Computed values

zinc-blende CuBr | r2SCAN meta-GGA | density 5.28 g/cm³ | cohesive energy 2.94 eV/atom [observed: density 5.17 g/cm³ (zincblende), cohesive energy 133 kcal/mol]
Sc2RuGe2 (C2/m, #12) | r2SCAN meta-GGA | density 6.19 g/cm³ | energy above competing phases 40 meV/atom | cohesive energy 5.25 eV/atom | states at Fermi level 0.56 per eV per atom
CuAl3Si2O9 (Cm, #8) | r²SCAN+U+rVV10 | density 3.54 g/cm³ | energy above competing phases 89 meV/atom
SrLa4O2N3 (R-3m, #166) | r²SCAN+rVV10 | density 6.66 g/cm³ | cohesive energy 6.13 eV/atom | states at Fermi level 0.17 per eV per atom
NiInSn2 (Cmce, #64) | r2SCAN meta-GGA | density 8.14 g/cm³ | energy above competing phases 84 meV/atom | cohesive energy 3.43 eV/atom | states at Fermi level 0.38 per eV per atom
Sn3Ge (I-42d, #122) | r2SCAN meta-GGA | density 5.56 g/cm³ | energy above competing phases 24 meV/atom | states at Fermi level 0.01 per eV per atom
Ba31CaTi7SiN32 (P1) | HSEsol | density 5.87 g/cm³ | energy above competing phases 64 meV/atom
Cd14SnSe16 (Cm, #8) | r2SCAN meta-GGA | density 5.47 g/cm³ | energy above competing phases 27 meV/atom | cohesive energy 2.60 eV/atom
Ag13Cu4Te3I15 (Pmm2, #25) | r²SCAN+rVV10 | density 5.87 g/cm³ | energy above competing phases 75 meV/atom | cohesive energy 2.65 eV/atom | states at Fermi level 0.47 per eV per atom
RbHf3TiN5 (R3m, #160) | r2SCAN meta-GGA | density 9.57 g/cm³ | energy above competing phases 49 meV/atom | cohesive energy 6.50 eV/atom | states at Fermi level 0.16 per eV per atom
Sc6TaTe7I7 (R32, #155) | optB86b-vdW | density 5.27 g/cm³ | energy above competing phases 119 meV/atom | states at Fermi level 0.45 per eV per atom
Ta3InB3 (Cmcm, #63) | r2SCAN meta-GGA | density 12.31 g/cm³ | energy above competing phases 131 meV/atom | cohesive energy 7.03 eV/atom | states at Fermi level 0.30 per eV per atom